First-principles data

With DD-PBE0 on HSE06 geometries, we obtain for lanthanum substituting for hafnium adjacent to scandium substituting for hafnium (La_Hf–Sc_Hf) in baddeleyite-type HfO₂ (charge -1, spin 1/2, about C1 symmetry, nucleus: Sc with 7 O at 2.03 to 2.63 Å, part of the defect, 2.04 Å from the atom with the most spin) (remark: not checked against measurements; this charge is never the stable one) a ⁴⁵Sc quadrupolar coupling constant C_Q of 13.3 MHz.

Calculations on N_O-F complex near the a-Al₂O₃/a-InGaZnO₄ interface (depth in a-InGaZnO₄ = 0.2 Å, relative to interface 1) with HISS (remark: one site in one model; a metastable level in HSE06; includes a wider rearrangement of the stack; an unsure charge correction; its depth differs with its charge; the same calculation in HSE06 missed its lab check) yield a defect level (+6/+5) above E_V of a-InGaZnO₄ of 2.15 eV.

With rev-vdW-DF2, we obtain for a single W adatom on α-cristobalite SiO2(101) with 4.9 Si-H per nm² (unreacted adsorbed state) (remark: the same calculation in r2SCAN+rVV10 missed its lab check; rests on an intact structure that is metastable against reacting with the surface) an E_b = E_slab + E_atom − E_slab+atom of 0.40 eV.

With r²SCAN, we obtain for an H atom (of a hydroxyl; nearest O at 1.009 and 1.62 Å; its O has Ga at 1.86 Å (which has 4 O), Ga at 1.95 Å (5 O)) at interstitial H (charge +1; as a hydroxyl; nearest metals Ga at 2.4 Å, Ga at 2.4 Å, Ga at 2.6 Å, Ga at 2.7 Å and Ga at 3.4 Å) in a-Ga₂O₃ (remark: such values missed their lab check, which had only other elements; a learned potential made the glass) a ²H quadrupole coupling constant C_Q of 0.174 MHz and an electric-field-gradient (EFG) asymmetry η of 0.08.

Calculations on N₂O* → NO* + N* on Mo(110) precovered with 4.5 N(CH₃)₂/nm² (cell cross-section 1.12 nm^2) with harmonic transition-state theory on rev-vdW-DF2 (remark: this method missed its lab check on clean surfaces' barriers; the layer rearranges into a higher form than its reference, and a lower one may exist; any barrier to entering the layer is left out; no saddle, as the path falls straight to the products) yield a base-10 logarithm of the reaction probability per incident gas molecule at 300 °C, if not blocked by the layer of 0.0.

With DD-r²SCAN, we obtain for Se on O's site in monoclinic ZrO2 (P21/c) (on the O site with 3 Zr neighbours at a mean 2.09 Å, net spin 0 μB at charge +8 and 1 μB at charge +7) (remark: it has rearranged away from the named sites; one charge is never the lowest (negative U); an unsure charge correction) a mass-weighted displacement ΔQ between charge states +8 and +7 of 5.05 amu^½ Å and a maximum atomic displacement between charge states +8 and +7 of 0.60 Å.

With PBEsol on r²SCAN geometries, we obtain for the recoil ejection of O from the surface of O-modified Ru(10-10) (1.1 O nm⁻² added to the bare surface) (oxygen at the very top of the slab, attached through 3 O–Ru bonds, recoiling perpendicularly outward, 0 K, 0.92 nm² cell) (remark: the same calculation in r2SCAN missed its lab check on differences between elements' cohesive energies) a single-point removal energy of neutral O with no geometry optimization of 6.43 eV.

With LAK with a full core hole on r²SCAN geometries, we obtain for an O atom (neighbours Ga at 1.83 Å (which has 4 O), Zn at 1.88 Å (3 O), Zn at 1.90 Å (3 O); 3.28 Å from the defect) at an O vacancy (charge 0; the missing O was bonded to 1 In and 2 Zn; nearest metals In at 1.7 Å, Zn at 1.7 Å, Zn at 2.9 Å, Ga at 3.1 Å and Ga at 3.3 Å) in amorphous InGaZnO4 of low density (5.24 g/cm³) (remark: such values missed their lab check; a learned potential made the glass) a shift in the O K-edge absorption threshold with respect to the same atom without the defect of 0.43 eV and a shift of the intensity-weighted mean energy of the O K-edge absorption vs. the same atom with the defect absent of 0.07 eV.